Simulation summary

- tetragonal VNbO4 (space group I-4m2, #119): DFT-PBEsol cell parameter a 3.861 Å, c lattice constant 9.599 Å, density 4.825 g cm⁻³, average nearest-neighbor distance 1.969 Å, average distance between Nb and its 6 nearest neighbours 1.981 Å
- trigonal Ga2AlP2As(11-20) surface (space group P3m1, #156), film thickness 9.8 Å: DFT-PBE specific surface energy 0.72 J/m2
- PbSnO3 (space group Cmcm), neutral Sn vacancy, 30-atom cell, from the pure elements: optB88-vdW (remark: doubtful: it includes the strain energy of another functional's geometry) defect formation energy 7.95 eV
- HfO2, (010) film, about 8 Å thick: DFT-PBE electron affinity (EA) 1.84 eV
- cubic Hg4Te3S (space group P-43m, #215): PET-OMat-S+D3(BJ) (machine-learned potential) volume per atom 32.7 Å^3/atom
- trigonal Cd2AsI (space group P3m1, #156), sheet, 2L: PBE+D3(BJ) cleavage energy 0.28 J/m2
- 1T-titanium ditelluride, sheet, 3L: optB86b-vdW DOS near EF (about ±0.2 eV) 0.486 states/eV per atom
- cubic MgAg(110) surface (space group Pm-3m, #221), film thickness 11.4 Å: DFT (LDA) (remark: doubtful) DOS near EF (about ±0.2 eV) 0.306 states/eV per atom
- monoclinic BiSbTe3 (space group P21/m, #11), sheet, 1-layer-thick film: rVV10 electron affinity (EA) 4.47 eV
- trigonal CoNi2Si6(11-20) surface (space group P-3m1, #164), film thickness 7.6 Å: DFT-PBE work function Φ 4.73 eV
- cristobalite-like germanium diselenide(110) surface (space group I-42d, #122), film thickness 12.2 Å: HSE06@PBE calculated band-gap energy 2.35 eV; vs experimental value: bulk GeSe2 (amorphous): optical gap 2.2 eV (optical absorption)
- InAlO3 (space group R32), Zn substituting for In, 1 in 8: vdW-DF-cx (remark: doubtful: the moment doesn't fit the electron count, so bands are partly filled on this k-mesh) net spin magnetisation per cell 0.729 Bohr magnetons, maximum site-projected spin moment 0.083 Bohr magnetons
- rhombohedral Hf4C3N(11-20) surface (space group R-3m, #166), film thickness 4.9 Å: SevenNet-l3i5 (machine-learned potential) specific surface energy 3.17 J/m2
- C40 niobium disilicide(0001) surface (space group P6222, #180), film thickness 4.4 Å: DFT-PBE DOS near EF (about ±0.2 eV) 0.761 states/eV per atom
- tetragonal InAl2Sb3 (space group I-4m2, #119), Sb(Al)[0] center, supercell size: 30 atoms, reference: pure elements: PET-OMat-S (machine-learned potential) defect formation energy 1.37 eV
- triclinic Li2NiW2O8 (space group P-1, #2), V(W)[0] center, cell size N_atoms = 26: DFT-PBE average nearest-neighbor outward relaxation at the defect site 0.289 Å, largest displacement of a host atom 0.455 Å
- zinc-blende SnGe: PET-OMAD-S (machine-learned potential) compression modulus 49 GPa
- SiGe3C4 (space group P-43m), Bi substituting for Si, 1 in 4: DFT-HSE06 calculated largest eigenvalue gap in the neighborhood of the Fermi level 2.208 eV, calculated highest occupied to lowest unoccupied eigenvalue gap 0.000 eV
- monoclinic In2GaN3 (space group C2/m, #12), V(Ga)[0] center, biaxial ε∥ = +2.25% in (10-10) ({211} in cubic indices), 24 atoms/cell: DFT (LDA) (remark: doubtful) net spin magnetisation per cell 0.383 Bohr magnetons, maximum site-projected spin moment 0.046 Bohr magnetons
- rhombohedral scandium aluminate(11-20) surface (space group R-3, #148), film thickness 5.0 Å: DFT (LDA) calculated band-gap energy 3.58 eV
- tetragonal W2NiCuAl4 (space group P4/mmm, #123), Nb(W) center (next to 8 Al and 4 Cu), with 25% niobium: SCAN DOS near EF (about ±0.4 eV) 0.674 states/eV per atom
- monoclinic Cs4HfZrIBr11 (space group Cm, #8): DFT-PBEsol average nearest-neighbor distance for iodine atoms 2.849 Å, average nearest-neighbor distance for bromine atoms 2.610 Å
- rhombohedral Ba3TaNbO8 (space group R3m, #160): DFT-PBE volume per atom 18.0 Å^3/atom
- Ga2NP (space group P3m1), neutral Ga vacancy (site 4 of 6), 36-atom cell, from the pure elements: DFT-r2SCAN (remark: doubtful: it includes the strain energy of another functional's geometry) defect formation energy 3.46 eV